formula; symmetry; case; theory; result
ordered AlAs0.25Sb0.75; Cm; under biaxial strain of -0.75% in the (010) plane; PBEsol; "longest Al bond length in the first coordination shell 2.683 angstrom; lattice strain perpendicular to the (010) planes 0.510 %"
GaAl5P2Sb4; Cm; +1.5% uniaxial deformation along [010]; PBEsol; "longest Al bond length in the first coordination shell 2.679 angstrom; average lateral strain -0.384 %"
Nb3Al5; Pmmm; -; PBEsol; longest Al bond length in the first coordination shell 3.022 angstrom
Ti3Co2Al2; C2/m; under biaxial strain of +1.5% in the (001) plane; PBEsol; "longest Al bond length in the first coordination shell 3.254 angstrom; lattice strain perpendicular to the (001) planes -1.653 %"
ordered Ga1.5Al0.5O3; Cm; +2% uniaxial deformation along [010]; PBEsol; "longest Al bond length in the first coordination shell 2.047 angstrom; average lateral strain -0.502 %"
Zn6GaAl3O12; Cm; -2% uniaxial strain along [001]; PBE; "longest Al bond length in the first coordination shell 2.063 angstrom; average lateral strain 0.741 %"
PtNiCu2Al4; Pmmm; -1% biaxial strain in the (001) plane; PBEsol; "longest Al bond length in the first coordination shell 3.134 angstrom; lattice strain perpendicular to the (001) planes 1.545 %"
CoAl; Pmm2; -1.5% uniaxial deformation along [001]; PBE; longest Al bond length in the first coordination shell 3.130 angstrom
Fe3Ni3AlSb; Amm2; under biaxial strain of +0.75% in the (001) plane; PBEsol; "longest Al bond length in the first coordination shell 2.619 angstrom; lattice strain perpendicular to the (001) planes -0.609 %"
Y2AlSi2; Immm; -; r2SCAN; longest Al bond length in the first coordination shell 2.624 angstrom
Al4P2AsSb; Pmm2; -2% uniaxial strain along [010]; PBEsol; "longest Al bond length in the first coordination shell 2.605 angstrom; average lateral strain 0.522 %"
AlB5P6; Amm2; at 6 GPa; rev-vdW-DF2; "longest Al bond length in the first coordination shell 2.150 angstrom; relative change in volume ΔV/V0 -13.39 %"
monoclinic AlNbO4; C2/m; -1.5% biaxial strain in the (001) plane; PBE; "longest Al bond length in the first coordination shell 2.019 angstrom; lattice strain perpendicular to the (001) planes 1.013 %"
Al4SnO8; C2/m; -0.75% biaxial strain in the (001) plane; PBEsol; "longest Al bond length in the first coordination shell 2.018 angstrom; lattice strain perpendicular to the (001) planes 0.468 %"
Ga6AlAs6Sb; Cm; external pressure of 1 GPa; PBEsol; "longest Al bond length in the first coordination shell 2.593 angstrom; relative change in volume ΔV/V0 -1.422 %"
Ga2AlInAs3Sb; Pmm2; -; PBEsol; longest Al bond length in the first coordination shell 2.491 angstrom